Formula, Symmetry, Functional, Net magnetic moment [μB per atom]
LaFe8Si5, I4/mcm, DFT-r2SCAN, 1.3
rhombohedral CuNi2Ba, "R3m, No. 160", DFT-r2SCAN, 0.1
monoclinic Ir8Rh2Co, "C2/m, No. 12", DFT-r2SCAN, 0.0
Na3NpCl6, R-3, r2SCAN+U, 0.4